SevenNet-l3i5 (machine-learned potential) gives CaCoRuSiGe (P4mm, no. 99) (1:1 superlattice) a volume per atom of 16.9 A^3/atom.
MS-PBEl predicts that the Li-Ag compound Li4Ag (I4/m, no. 87) has a volume per atom of 17.4 A^3/atom.
B1WC gives scandium mononitride (P4_2/mnm, no. 136) a calculated band gap E_g of 3.16 eV. Experimentally, ScN (Fm-3m) has a band gap of 0.9 eV.
LDA gives the Cr-In-Ga compound Cr8InGa (P4/m, no. 83) (1:1 superlattice) (remark: not the ground state; doubtful) a N(E) within ~0.4 eV of E_F of 0.727 states/eV per atom.
r2SCAN gives the W-Ni-Rh compound WNiRh (Amm2, no. 38) (1:1 superlattice) a formation energy from the elements of -0.11 eV/atom.
PBEsol+DMFT predicts that HfTiCo2Pd2In2 (P4/nmm, no. 129) (2:2 superlattice) has a maximum long-time d-shell magnetic moment in the paramagnetic phase of 0.507 Bohr magnetons, a largest instantaneous d-shell magnetic moment of 1.599 Bohr magnetons and a quasiparticle mass enhancement of 1.712.
vdW-DF3-opt1 gives TaTi (P-6m2) (3 + 3 superlattice) a volume per atom of 17.5 A^3/atom.
PET-OMat-S (machine-learned potential) gives the La-Co-Ga-Bi compound LaCoGa2Bi (P4/mmm, no. 123) an elastic stiffness c44 of 15.15 GPa, a largest normal-mode wavenumber at the simulation cell's Brillouin-zone center of 287.3 cm⁻¹, a ν_H of 0.303, a longitudinal wave velocity of the polycrystalline aggregate of 3.585 km s⁻¹, a transverse acoustic velocity v_T in polycrystalline form of 1.905 km s⁻¹ and a Debye temperature from elastic constants of 222.1 K.